{"compound": "Pt2Co", "space_group": "I4/mmm", "method": "HSE", "remark": "doubtful: it includes the strain energy of another functional's geometry", "formation enthalpy [eV per atom]": -0.40}
{"compound": "Mg4ZnSiAl4", "space_group": "Pmma, No. 51", "system": "(2,2) superlattice", "method": "r²SCAN", "formation enthalpy [eV per atom]": 0.06}
{"compound": "Mn2Fe4SiGe", "space_group": "P4/mmm, No. 123", "system": "(2,2) superlattice", "method": "PET-OMat-S (machine-learned potential)", "formation enthalpy [eV per atom]": -0.20}
{"compound": "cobalt aluminum gallium germanide (Co2AlGaGe2)", "space_group": "Pmc2_1, No. 26", "system": "(1,1) superlattice", "method": "GGA-PBEsol", "formation enthalpy [eV per atom]": -0.31}
{"compound": "intermetallic PtAuNiGa", "space_group": "P4/nmm, No. 129", "system": "(1,1) superlattice", "method": "LDA", "remark": "doubtful: it includes the strain energy of another functional's geometry", "formation enthalpy [eV per atom]": -0.28}
{"compound": "lanthanum yttrium tantalum oxide (LaYTa2O8)", "space_group": "P2/c, No. 13", "system": "(2,2) superlattice", "method": "BLYP", "remark": "doubtful: it includes the strain energy of another functional's geometry", "formation enthalpy [eV per atom]": -3.54}
{"compound": "Pb2SeS", "space_group": "R-3m, No. 166", "system": "(1,1) superlattice", "method": "GGA-PBEsol", "formation enthalpy [eV per atom]": -0.55}
{"compound": "barium strontium antimonide (BaSrSb4)", "space_group": "P-1, No. 2", "system": "(2,2) superlattice", "method": "MS-PBEl", "remark": "doubtful: it includes the strain energy of another functional's geometry", "formation enthalpy [eV per atom]": -0.72}
{"compound": "intermetallic Sc3TiNiPt", "space_group": "P4/mmm, No. 123", "system": "(1,1) superlattice", "method": "r²SCAN", "remark": "doubtful: the cell isn't fully relaxed", "formation enthalpy [eV per atom]": -0.59}
{"compound": "Cu3AsSe2S2", "space_group": "P-42m, No. 111", "system": "(2,2) superlattice", "method": "r²SCAN", "formation enthalpy [eV per atom]": -0.23}
{"compound": "lanthanum vanadium tungsten nitride (La2VWN4)", "space_group": "P4/mmm, No. 123", "system": "(1,1) superlattice", "method": "r2SCAN+rVV10", "remark": "doubtful: it includes the strain energy of another functional's geometry", "formation enthalpy [eV per atom]": -1.37}
{"compound": "intermetallic Cr3Au", "space_group": "Pm-3n, No. 223", "method": "OFR2", "remark": "doubtful: it includes the strain energy of another functional's geometry", "formation enthalpy [eV per atom]": 0.37}
{"compound": "intermetallic CrWNi6", "space_group": "P4/mmm, No. 123", "system": "(1,1) superlattice", "method": "r²SCAN", "formation enthalpy [eV per atom]": 0.14}
{"compound": "copper scandium sulfide (CuScS2)", "space_group": "I-42d, No. 122", "method": "r²SCAN", "formation enthalpy [eV per atom]": -1.35}
{"compound": "InAl2NP2", "space_group": "P3m1", "method": "revTPSS", "formation enthalpy [eV per atom]": -0.40}
{"compound": "intermetallic HfTiCu3", "space_group": "P4mm, No. 99", "system": "(1,1) superlattice", "method": "GGA-PBEsol", "formation enthalpy [eV per atom]": -0.14}